Computed values

formula & space group & method & result \\
\hline
Cs4IO5 & I4 & r²SCAN+rVV10 shifted to the HSE06 gap & refractive index perpendicular to the c axis at 589 nm 1.92; refractive index at 589 nm for light polarized along c 1.78 \\
Cs₃NaHg₂Cl₈ & P3̄m1 & r²SCAN+rVV10 shifted to the HSE06 gap & refractive index perpendicular to the c axis at 589 nm 1.72; refractive index at 589 nm for light polarized along c 1.79 \\
Na₂Tl₃I₃Br₂ & I4/mmm & r²SCAN shifted to the HSE06 gap + spin-orbit coupling & refractive index perpendicular to the c axis at 589 nm 2.37; refractive index at 589 nm for light polarized along c 2.23 \\
BaVSe3 & P21/m & r²SCAN+rVV10 shifted to the HSE06 gap & refractive index for 589 nm light polarised at an angle of 45° to the a-axis 3.15; principal index of refraction at λ = 589 nm with vibration direction 26° from c 3.50; index of refraction along b at a wavelength of 589 nm 3.65 \\
CsSc2F7 & Cmmm & r²SCAN shifted to the HSE06 gap & real part of the refractive index for E ∥ a at 589 nm 1.56; index of refraction along b at a wavelength of 589 nm 1.54; refractive index at 589 nm for light polarized along c 1.53 \\
Rb2Re3S6 & C2/c & r²SCAN shifted to the HSE06 gap & refractive index for 589 nm light polarised at an angle of 10° to the a-axis 2.98; index of refraction along b at a wavelength of 589 nm 3.05; principal index of refraction at λ = 589 nm with vibration direction 12° from c 3.14 \\
NaCuScCl6 & C2 & r²SCAN shifted to the HSE06 gap & refractive index for 589 nm light polarised at an angle of 43° to the a-axis 1.72; principal index of refraction at λ = 589 nm with vibration direction 46° from c 1.85; index of refraction along b at a wavelength of 589 nm 1.88 \\
Sc2S2BrCl & Pmm2 & r²SCAN+rVV10 shifted to the HSE06 gap & real part of the refractive index for E ∥ a at 589 nm 2.41; index of refraction along b at a wavelength of 589 nm 2.52; refractive index at 589 nm for light polarized along c 2.25 \\
Ag2MnSnTe4 & I-42m & r²SCAN+rVV10 shifted to the HSE06 gap & refractive index perpendicular to the c axis at 589 nm 2.92; refractive index at 589 nm for light polarized along c 3.07 \\
Ge2VO6 & P21/c & r²SCAN+U shifted to the HSE06 gap & principal index of refraction at λ = 589 nm with vibration direction 8° from c 1.93; index of refraction along b at a wavelength of 589 nm 1.96; n(589 nm) nearly ⊥ bc 2.03 \\
CsTlFe₂Cl₈ & C2/m & r²SCAN+U+rVV10 shifted to the HSE06 gap & refractive index for 589 nm light polarised at an angle of 23° to the a-axis 1.82; index of refraction along b at a wavelength of 589 nm 1.85; principal index of refraction at λ = 589 nm with vibration direction 26° from c 1.88 \\
CdPoI & C2/m & r²SCAN+rVV10 shifted to the HSE06 gap & principal index of refraction at λ = 589 nm with vibration direction 40° from c 2.78; index of refraction along b at a wavelength of 589 nm 2.88; refractive index for 589 nm light polarised at an angle of 45° to the a-axis 3.52 \\
AgTaMoO₆ & P3̄1c & r²SCAN shifted to the HSE06 gap & refractive index perpendicular to the c axis at 589 nm 2.87; refractive index at 589 nm for light polarized along c 2.90 \\
LaNpO₅ & C2/c & r²SCAN shifted to the HSE06 gap & refractive index at 589 nm for light polarized along c 2.10; refractive index n at 589 nm for polarisation normal to (100) 2.15; index of refraction along b at a wavelength of 589 nm 2.24 \\
C8H8Br2 & P21/c & r²SCAN+rVV10 shifted to the HSE06 gap & principal index of refraction at λ = 589 nm with vibration direction 17° from c 1.81; index of refraction along b at a wavelength of 589 nm 1.89; refractive index for 589 nm light polarised at an angle of 57° to the a-axis 1.91 \\
KLiY₂Cl₈ & P2/m & r²SCAN+rVV10 shifted to the HSE06 gap & refractive index for 589 nm light polarised at an angle of 35° to the a-axis 1.68; index of refraction along b at a wavelength of 589 nm 1.74; principal index of refraction at λ = 589 nm with vibration direction 39° from c 1.76 \\